First-principles data

DFT-r2SCAN gives an O atom (bonded to 3 In and 1 Zn; 3.77 Å from the defect) at an O vacancy with one H 3.4 Å away (charge -1; as H on metal; the missing O was bonded to 3 In and 1 Zn; the metals nearest to the vacant site are In at 1.7 Å, Zn at 2.0 Å, Zn at 2.2 Å, Zn at 2.7 Å and Zn at 3.0 Å) in indium zinc oxide (amorphous, 1 In per 3 Zn) (remark: not checked against measurements; a learned potential made the glass; it may ionize in a larger cell; metals trap two of the electrons, and in HSE06 such forms are almost never as stable as charge +1; without the cell's charged background, about 0.2 eV higher per unit of positive charge; with the core hole its sign may differ) an initial-state O 1s binding-energy shift (relative to its element's mean in the defect-free film) of 0.12 eV and an initial-state O 1s binding-energy shift (relative to the same atom without the defect) of 0.15 eV.

CCSD(T)//ωB97X-D3(BJ) predicts that gas-phase electron-impact dissociative ionization of La(tBu)Cl2 to LaCl2 + tBu⁺ + 2 e⁻ (remark: not checked against measurements) has a thermochemical threshold energy at 0 K of 9.40 eV.

HSEsol gives the point defect Bi_B in cubic BAs (in its lowest form at each charge) (remark: not checked against measurements) a relaxation volume (charge 0) of 27.0 Å³, a slope of the formation energy with tensile biaxial strain in the (001) plane (charge 0) of -382 meV/%, a slope of the formation energy with tensile strain under uniaxial stress along [110] (charge 0, minimum over orientations) of -213 meV/% and a slope of the formation energy with tensile strain under uniaxial stress along [110] (charge 0, maximum over orientations) of -161 meV/%.

CCSD(T) with measured sublimation enthalpies predicts that the reaction WH2Cp2(g) + 4 CH3OH(g) → W(s) + 5 C2H4(g) + 4 HCHO(g) has a reaction enthalpy at 298 K of 3.68 eV.

PBEsol on rescaled r2SCAN geometries predicts that a freestanding 1.2-nm-thick (10-10)-oriented thin film of tantalum silicide TaSi2 [P6222, #180] (17 atomic layers, both faces Si-terminated and cut 0.66 Å above the next Si layer, 300 K, current along [1-210]) (remark: not checked against measurements) has a ballistic conductance per width of 4.03 G₀/nm, a ballistic conductance per cross-sectional area of 0.261 ×10¹⁵ S/m², a ratio to the bulk's ballistic conductance per area of 0.699 and a ratio to the bulk's conductivity (at the same constant relaxation time) of 0.373.

DFT-HSE06 gives the point defect Bi_Mg in magnesium cadmium telluride Mg3CdTe4 [P-43m, #215] (an ordered alloy) a zero phonon line (hole capture at charge 0) of 1.88 eV, a relaxation energy (hole capture at charge 0) of 0.81 eV, a mean phonon energy (hole capture at charge 0) of 12 meV, a lower bound on the Huang Rhys factor (hole capture at charge 0) of 67.4, a classical barrier to nonradiative capture (hole capture at charge 0) of 0.36 eV and an emission peak if radiative (hole capture at charge 0) of 1.07 eV.

HISS predicts that V_Ge–Si_Ge in diamond-cubic Ge [Fd-3m, #227] (net spin 0 μB at charge 0 and 1 μB at charge -1, in a metastable form at charge -1) (remark: the spin is unsure; a lower electronic state was found; the pair isn't bound at some charges; such values missed their lab check) has an emission width at 0 K (electron capture at charge 0) of 0.09 eV and an emission width at 0 K (hole capture at charge -1) of 0.06 eV.

optB88-vdW//rev-vdW-DF2 predicts that adsorbed SiH2I on Si-terminated NiSi2(111) carrying 6.1 pre-adsorbed I per nm² (1.15 nm² cell) (remark: the same calculation in rev-vdW-DF2 missed its lab check on clean surfaces) has a formation energy (against SiH4(g), HI(g) and H2(g)) of -1.00 eV and a change in adsorption energy from the clean surface (positive if weaker) of 0.63 eV.

DFT-r2SCAN gives Co diffusion along the Σ11 (113)[1-10] symmetric tilt grain boundary in fcc Cu (remark: this method missed its lab check) a migration barrier of the pair of substitutional Co and a vacancy on Cu sites (along [1-10]) of 0.38 eV, a migration barrier of the pair of substitutional Co and a vacancy on Cu sites (along [33-2]) of 0.83 eV, a migration barrier of the Co interstitial or interstitialcy (along [1-10]) of 0.67 eV and a migration barrier of the Co interstitial or interstitialcy (along [33-2]) of 0.72 eV.

PBEsol on r2SCAN geometries gives a single interstitial Sn atom in a-LaAlO3 (charge 0, mean over cells' lowest sites) (remark: not checked against measurements; a learned potential made the glass) a solution energy (against bulk Sn) of 2.21 eV and a solution energy (against a free Sn atom) of -1.36 eV.

r2SCAN on r2SCAN+rVV10 geometries predicts that a surface Ti atom (bonded to 9 Ti, and to 3 C of the adsorbate; 0.2 Å above the adsorbate-free surface's top heavy atom) beside reacted acetylacetone (enol) (split into C5H7O (on Ti), O (on Ti) and H (on Ti)) on bare Ti(0001) (coverage 0.84 per nm²) (remark: other products may be lower) has a Bader charge of Ti (ground state) of 0.73 e and a Bader charge of Ti (with the core hole, counting its charge) of 0.08 e.

DFT-r2SCAN gives an O atom (of a hydroxyl; neighbours Zn at 1.97 Å (which has 4 O), Zn at 2.07 Å (4 O), In at 2.34 Å (6 O); H at 0.993 Å; 0.99 Å from the defect) at interstitial H (charge +1; as a hydroxyl; nearest metals Zn at 2.3 Å, Zn at 2.4 Å, Zn at 2.5 Å, Zn at 2.6 Å and In at 2.8 Å) in a-In–Ga–Zn–O with cation ratio In:Ga:Zn = 1:3:6 (remark: not checked against measurements; a learned potential made the glass; includes a lasting rearrangement of the glass; without the cell's charged background, about 0.2 eV higher per unit of positive charge; with the core hole its sign may differ) an initial-state O 1s binding-energy shift (relative to its element's mean in the defect-free film) of 0.80 eV and an initial-state O 1s binding-energy shift (relative to the same atom without the defect) of 0.59 eV.